First-principles data

formula; space group; system; method; remark; result
PtRhW(110); Imm2, #44; 8.9 Å film; HSE; -; calculated band gap Eg 0.00 eV
BiBa2SbO6(010); C2/m, #12; 9.0 Å film; HISS; -; ionization energy 5.53 eV
V2AgNaO4F4; P2/c, #13; -; r²SCAN; -; "lattice constant a 10.25 Å; cell length b 5.841 Å; c 4.944 Å"
Ni3Si4(001); C2/m, #12; 13.5 Å film; HSE; -; density of states N(E) averaged over approximately EF ± 0.2 eV 0.232 states/eV per atom
Heusler InPd2Dy; -; -; GGA-PBEsol; -; total magnetic moment per atom 1.21 μB per atom
GaAgTe2(11-20); R3m, #160; 4.4 Å film; GGA-PBEsol; -; electron affinity χ 3.78 eV
In2GaSe3; C2/m; neutral Ga vacancy, 36-atom cell, from the pure elements; DFT-LDA; doubtful: it includes the strain energy of another functional's geometry; defect formation energy 3.25 eV
monoclinic As2Te3; -; Na_As (3-fold site), 1 in 12; rVV10; -; "lattice constant a 13.83 Å; cell length b 4.204 Å; c 10.49 Å; average distance from the impurity site to the 3 nearest atoms 3.133 Å; per-atom volume change ΔV/V0 -1.348 %"
GaVO2; -; (11-20) thin film, about 8 Å thick (on the ordered crystal's own axes); GGA-PBEsol; -; calculated band gap Eg 0.00 eV
LuYSb2O8; C2, #5; -; SevenNet-0 (machine-learned potential); -; "shear modulus (VRH average) 72.99 GPa; Hill-averaged Young's modulus 187.4 GPa; max. Γ phonon freq. (computed cell) 700.7 1/cm; Poisson's ratio from the Hill-averaged bulk and shear moduli 0.284; speed of sound (longitudinal, polycrystalline) 5.872 km/s; vt (polycrystal) 3.227 km/s"
Ag3Pd2Pt; P-3m1, #164; Cu_Pd (next to 6 Ag and 6 Pd), 25% Cu; vdW-DF3-opt1; doubtful; density of states N(E) averaged over approximately EF ± 0.4 eV 0.498 states/eV per atom
AuNi2PtSc4(11-20); R-3m, #166; 9.1 Å film; r²SCAN; -; E_vac − EF 3.48 eV
Li2S; Pnma; (010) surface, 7.5 Å film; GGA-PBEsol; -; calculated band gap Eg 3.02 eV
NiSr2H5(100); I4mm, #107; 7.8 Å film; optB88-vdW; -; density of states N(E) averaged over approximately EF ± 0.2 eV 0.324 states/eV per atom
UB2O6; -; V_O^0 (next to 1 U) in a sheet, 27-atom cell; GGA-PBEsol; doubtful; ionization energy 5.31 eV
Ga3In3As4Sb2; Pmm2, #25; Sb_Ga^0 (site 3 of 3), 24-atom cell, from the pure elements; HSE; doubtful: it includes the strain energy of another functional's geometry; defect formation energy 2.14 eV
Y6BS5; C2/m, #12; S_i^0, 36-atom cell, from the pure elements; r²SCAN; -; defect formation energy 0.96 eV
Ni4Co8WTaTi2; Fmm2, #42; -; PET-OMat-S (machine-learned potential); -; "vt (polycrystal) 3.343 km/s; Debye temperature derived from elastic moduli 487.8 K"
alpha-Co; P6_3/mmc, #194; As_Co, 1 in 36; r²SCAN; -; "density of states N(E) averaged over approximately EF ± 0.4 eV 0.822 states/eV per atom; spin polarization near the Fermi level -65.76 %; highest spin moment of any atom 1.862 μ_B"
ordered Hf0.25Zr0.5Ti0.25N; P3m1, #156; V_N^0 (next to 3 Hf and 3 Zr), 32-atom cell; r²SCAN-L; -; density of states N(E) averaged over approximately EF ± 0.4 eV 0.351 states/eV per atom
W; -; -; AM05; -; density of states N(E) averaged over approximately EF ± 0.4 eV 0.531 states/eV per atom
ordered Sn0.2Ge0.8S0.6Te0.4; R3m, #160; -; HSE; -; calculated band gap Eg 0.45 eV
AlHf2Si2(100); Immm, #71; 5.7 Å film; GGA-PBEsol; -; surface energy 2.06 J m⁻²
CaPt2Ga2; P4/nmm; -; DFT-LDA; -; density of states N(E) averaged over approximately EF ± 0.2 eV 0.447 states/eV per atom
NbMn4P2; P42/mnm; (001) surface, 9.0 Å film; HISS; doubtful: it includes the strain energy of another functional's geometry; surface energy 2.72 J m⁻²
Sr2ZnHg2Al; P-6m2; -; AM05; doubtful: the cell and its end members may not have kept one structure; ΔH_mix relative to Sr2Zn3Al (P-6m2) and Sr2Hg3Al (P-6m2) -36.55 meV/atom
BeCsF3(001); P2_12_12_1, #19; 12.9 Å film; DFT-LDA; -; electron affinity χ 1.05 eV
AlSe; -; sheet; GGA-PBEsol; -; electron affinity χ 3.21 eV
AlZn2AgAu4; R-3m, #166; V_Au^0 (8-fold site), 32-atom cell; r²SCAN; -; density of states N(E) averaged over approximately EF ± 0.4 eV 0.266 states/eV per atom
Ba2Ga3Al4Ge; P-4m2; Cu substituting for Ge, 1 in 4; r²SCAN; -; density of states N(E) averaged over approximately EF ± 0.4 eV 0.256 states/eV per atom
AlIn5P3As3; P1, #1; Si_P (site 3 of 3), 1 in 6; GGA-PBEsol; -; substitution energy E_sub 1.71 eV
U3Si2C2; I4/mmm; neutral B interstitial, 35-atom cell; rVV10; -; "density of states N(E) averaged over approximately EF ± 0.4 eV 1.567 states/eV per atom; spin polarization near the Fermi level 28.62 %; net spin magnetic moment per cell 12.57 μ_B; highest spin moment of any atom 1.315 μ_B"